Calculations on Sb2SSeTe (space group R3m) with PBE+D3 yield a computed direct band gap of 0.511 eV.
Calculations on LaNiC2 (space group Amm2) with r2SCAN yield a density of states within about 0.2 eV of the Fermi energy of 0.474 states/eV per atom and a mean carrier speed at the Fermi energy of 3.070 10⁵ m/s.
Calculations on L12 NbRu3 with PBEsol yield a volume per atom of 14.3 A^3/atom.
With PBE, we obtain for Sr2TiNbO6 (space group P4/mmm) (-1% biaxial strain in the (001) plane) a density of states within about 0.2 eV of the Fermi energy of 0.199 states/eV per atom, a strain energy per atom of 3.221 meV/atom and a mean in-plane stress σ_∥ (positive = tensile) of -3.981 GPa.
Calculations on Sc2Ni2N3Br3 (space group P-6m2) with LDA yield a net spin moment of 0.06 Bohr magnetons per atom.
Calculations on Fe3Co4 (space group R-3m) with optB88-vdW yield a density of states within about 0.2 eV of the Fermi energy of 1.548 states/eV per atom.
Calculations on Mn3WO6 (space group R3) with PBE yield a net spin moment of 0.50 Bohr magnetons per atom.
With PBEsol, we obtain for wurtzite MgTe (space group P63mc) (-2% biaxial strain in the (11-20) plane) a lowest q = 0 optical phonon frequency ν_opt (minus sign if imaginary) of 34.29 1/cm and an orientationally averaged electronic relative permittivity ε_r,∞ of 5.604.
With SevenNet-0 (machine-learned potential), we obtain for ZrTaSi4 (space group Pmma) a volume per atom of 15.9 A^3/atom.
With PET-OMat-S (machine-learned potential), we obtain for RuPdNiSi6 (space group P3m1) (remark: without LO-TO splitting) an ω_max(Γ) of 348 1/cm.
With PBE, we obtain for W2MoO9 (space group P-3m1) (-1.6% uniaxial strain along [0001]) (remark: doubtful: the gap is so narrow that the bands may be inverted) a m_e* of 0.21 m₀.
With bond-order (force field), we obtain for Cd2SeTe (space group P3m1) (at 4 GPa) (remark: without LO-TO splitting) an ω_max(Γ) of 241 1/cm.
Calculations on Mg3ZnO4 (space group Pm-3m) (+2.25% shear strain between [001] and [110]) with PBEsol yield a static dielectric constant κ of 12.8.
With LDA, we obtain for LaNi2Ge2 (space group I4/mmm) (+1% uniaxial strain along [001], other dimensions held) a density of states within about 0.2 eV of the Fermi energy of 0.786 states/eV per atom.
Calculations on WMoTe4 (space group P-6m2) (+1.5% biaxial strain in the (0001) plane, other dimensions held) with rev-vdW-DF2 yield a nearest-neighbor distance averaged over all atoms of 2.745 Å, a shortest Te–neighbor distance in the first coordination shell of 2.742 Å and a d_max from Te to its first coordination shell of 2.747 Å.
With PET-OMAD-S (machine-learned potential), we obtain for HfZrSi4 (space group Pmma) (+0.5% biaxial strain in the (010) plane) a strain energy per atom of 0.532 meV/atom and a mean in-plane stress σ_∥ (positive = tensile) of 1.072 GPa.